Computed values

When an O atom (bonded to 2 Ga and 2 Zn; 3.22 Å from the defect) at an O vacancy (charge +2; the missing O was bonded to 2 In, 1 Ga and 1 Zn; nearest metals In at 2.3 Å, Zn at 2.4 Å, In at 2.4 Å, Ga at 2.7 Å and Zn at 3.2 Å) in amorphous InGaZnO4 (cooled at 3 K/ps) is calculated with HSE06 on r²SCAN geometries (remark: such values missed their lab check; a learned potential made the glass), the quadrupole coupling C_Q of ¹⁷O is 1.90 MHz.